Within r²SCAN, LaMgSn (space group #194) is found to have a formation energy of -0.67 eV per atom.
O6PtSrU (space group #163) was studied in r²SCAN, where its average volume of strontium atoms by Bader partitioning equals 17.8 Å^3, its average volume of platinum atoms by Bader partitioning equals 12.6 Å^3, its average volume of uranium atoms by Bader partitioning equals 14.4 Å^3 and its average volume of oxygen atoms by Bader partitioning equals 15.3 Å^3.
AsGaS2Y4 (space group #10) was studied in r²SCAN (remark: metallic, and in good metals electrons carry most of the heat), where its bulk-to-shear modulus ratio equals 1.57, its longitudinal sound velocity equals 5.34 km s⁻¹, its shear wave velocity equals 3.14 km s⁻¹, its v_m equals 3.48 km s⁻¹, its Debye temperature T_D equals 362 K and its lower limit of lattice thermal conductivity equals 0.79 W m-1 K-1.
Within r²SCAN, Au6InMg (space group #139) is found to have an average volume of magnesium atoms by Bader partitioning of 5.7 Å^3, an average volume of gold atoms by Bader partitioning of 20.7 Å^3 and an average volume of indium atoms by Bader partitioning of 15.5 Å^3.